With r²SCAN, we obtain for Sc₆NS₂ [P2₁/c, No. 14] an EFG tensor eigenvalue Vzz for N of 1.10 ×10²¹ V/m², an asymmetry parameter η of the N EFG tensor of 0.28, an abs(CQ) for N of 0.545 MHz, a highest pure quadrupole resonance frequency of nitrogen of 0.447 MHz, an EFG tensor eigenvalue Vzz for S of 1.68 ×10²¹ V/m² and an asymmetry parameter η of the S EFG tensor of 0.60.